| crystal | case | functional | remark | shortest S(adsorbate)-Ru(surface) bond length [angstrom] | shortest H(adsorbate)-Ru(surface) bond length [angstrom] | shortest hydrogen bond donated by the adsorbate's S-H group, H···O distance [angstrom] | largest Δr(C–H) upon adsorption [angstrom] | largest Δr(S–H) upon adsorption [angstrom] | largest Δr(S–C) upon adsorption [angstrom] |
|---|---|---|---|---|---|---|---|---|---|
| BuSH adsorbed on bare RuO2(110) | coverage 0.85 per nm², intact | r2SCAN+rVV10 | the slab's magnetism is unchecked; the slab's magnetism is probably much exaggerated; at best metastable, as a reacted form is lower in r2SCAN+rVV10 | 2.44 | 2.00 | 2.12 | 0.019 | 0.015 | 0.012 |